Compound, Symmetry, Case, Functional, Result
SrLa3Mg4, I41/amd, -, v2-sregTM, theoretical band gap 0.00 eV
NiYGe2, "Cmcm, No. 63", +1% biaxial strain in the (010) plane, PBEsol+DMFT, largest lasting moment of a d shell in the paramagnet 0.045 μB; largest instantaneous moment of a d shell 0.976 μB; mass enhancement of the quasiparticles 1.086
TeAsI, "P2_1/m, No. 11", -1.2% biaxial strain in the (100) plane, GW (G₀W₀@r2SCAN), theoretical band gap 1.43 eV
Ag2CuS2, P21/c, -, PBEsol, volume 17.3 Å³/atom